[PET-MAD-S 1.6+D3(BJ) (machine-learned potential)] Cd4MgSe2Te3 (space group R3m): B_0 = 42 GPa
[GGA-PBEsol] trigonal V2Nb2TiN5 (space group P3m1, no. 156): B_0 = 327 GPa
[PET-OMat-S (machine-learned potential)] trigonal MoRbTeO6 (space group P312, no. 149): B_0 = 47 GPa
[GGA-PBEsol] RbAu3Si (space group R3m): B_0 = 69 GPa
[rVV10] monoclinic PtSiO3 (space group C2/m, no. 12): B_0 = 55 GPa
[PET-OMAD-S (machine-learned potential)] cotunnite (PbCl2), at 4 GPa: B_0 = 54 GPa [experiment: PbCl2 (Pnma) at ambient pressure: bulk modulus = 34 GPa]
[GGA-PBEsol] IrNi2Ag (space group R-3m): B_0 = 218 GPa
[GGA-PBEsol] tetragonal VCaO2H (space group P4/mmm, no. 123) (remark: not the ground state; doubtful): B_0 = 161 GPa
[PET-OMAD-S (machine-learned potential)] tetragonal Al3NiPtRh (space group P4mm, no. 99): B_0 = 177 GPa
[PET-MAD-S 1.6 (machine-learned potential)] monoclinic InNaS2 (space group C2, no. 5): B_0 = 36 GPa
[GGA-PBEsol] tetragonal Al3AgBa (space group I4mm, no. 107): B_0 = 60 GPa
[PET-OMat-S (machine-learned potential)] RuCo2Ga3 (space group P4/mmm): B_0 = 175 GPa